First-principles data

r²SCAN gives trigonal Ba3SrRu2O9 (P-3m1, No. 164) an in-plane (ab) hole effective mass of 3.0 m_0 and a hole effective mass along the c axis of 6.1 m_0.

r²SCAN predicts that tetragonal MgHf2Mo (P4/mmm, No. 123) has a small-sphere absorption in water over the 400–700 nm range of 13 μm²/μm³ and a small-sphere absorption in water over the 700–1350 nm range of 5.2 μm²/μm³.

r²SCAN gives trigonal BiGeSbO6 (P312, No. 149) a Vzz at the O nucleus of -9.57 ×10²¹ V/m², an oxygen electric field gradient (EFG) asymmetry parameter of 0.34, an O quadrupolar coupling magnitude of 5.93 MHz and a highest nuclear quadrupole resonance frequency of oxygen of 1.74 MHz.

r²SCAN predicts that trigonal MgZrAu2Zn2 (P-3m1, No. 164) has an unscreened Drude ħω_p of 5.32 eV, a minimum unscreened plasma energy over polarizations of 5.23 eV, a ħω of the lowest plasmon of 12.04 eV, a percentage of solar radiation absorbed by an opaque slab of 40 %, a luminous transmittance T_lum for a 10 nm thin film of 29 % and a width of the hyperbolic region of 0.00 eV.